Sc<sub>6</sub>GeTe<sub>5</sub> [C2/m]; PET-OMat-S (machine-learned potential); atomic volume: 25.1 Å3/atom
Mn2CrGeS6 [R3], neutral Cu interstitial, 30-atom cell; r2SCAN meta-GGA; near-Fermi-level density of states (DOS, window half-width ≈ 0.4 eV): 0.315 states/eV per atom; electron spin polarization in an energy window around E<sub>F</sub>: 51.17 %; net magnetic moment of the simulation cell (spin only): 31.97 μ_B; largest single-site spin moment (m<sub>max</sub>): 4.135 μ_B
WPd3 [Pmmn], (100) surface, 9.0 Å film; MS-PBEl; calculated VBM–CBM gap: 0.00 eV
SrB<sub>4</sub>O<sub>7</sub> [Pmn2<sub>1</sub>], F dopant on an O site (site 3 of 4), substituted fraction x = 1/28; MS0 (remark: doubtful: it includes the strain energy of another functional's geometry); substitutional energy: 4.18 eV
Zn2MnNbO6 [P1]; HSE06 hybrid DFT; atomic volume: 10.7 Å3/atom
Cu<sub>6</sub>CaSb<sub>4</sub> [P3], neutral Cu monovacancy (10-fold site), supercell size: 33 atoms; DFT-LDA; near-Fermi-level density of states (DOS, window half-width ≈ 0.4 eV): 0.374 states/eV per atom
Fe<sub>3</sub>Mn (0001) surface [P6<sub>3</sub>/mmc], thickness t = 7.8 Å; r2SCAN meta-GGA; surface energy per unit area: 2.01 J/m²
rhombohedral Sb2Te3 [R-3m], Mn substituting for Sb, 1 in 14; HSE06 hybrid DFT (remark: doubtful: it includes the strain energy of another functional's geometry); substitutional energy: -0.93 eV
HfZrNbS6 [P312], sheet, 2 layers; HSE06+D3(BJ); calculated VBM–CBM gap: 0.00 eV
Mo<sub>2</sub>WSn<sub>2</sub>S<sub>10</sub> [P1], Bi dopant on a Sn site, substituted fraction x = 1/4; rVV10; substitutional energy: 0.38 eV
Cr<sub>6</sub>W<sub>7</sub> (10-11) surface [R-3m], thickness t = 4.1 Å; HSE06 hybrid DFT; near-Fermi-level density of states (DOS, window half-width ≈ 0.2 eV): 0.472 states/eV per atom; electron spin polarization in an energy window around E<sub>F</sub>: 18.09 %; largest single-site spin moment (m<sub>max</sub>): 3.598 μ_B
SrRuP [P4/nmm], (100) surface, 8.0 Å film; DFT (PBEsol); surface energy per unit area: 1.27 J/m²
AgLaS<sub>2</sub>O<sub>8</sub> [P-3m1]; SCAN+rVV10; optical absorption threshold at 10 per micron: 5.816 eV; reflectance (589 nm): 7.084 %; refractive index n (λ = 589 nm): 1.725; k at 589 nm: 0.000; refractive index n (λ = 193 nm): 1.961; k at 193 nm: 0.287
GaZnMg [C2/m]; PET-MAD-S 1.6 (machine-learned potential); atomic volume: 17.5 Å3/atom
SrLa5In4 [P4/mmm], (110) surface, 5.5 Å film; HSE06 hybrid DFT (remark: doubtful: it includes the strain energy of another functional's geometry); surface energy per unit area: 0.70 J/m²
NiZrGe half-Heusler; MACE-MPA-0 (machine-learned potential); K<sub>0</sub>: 154 GPa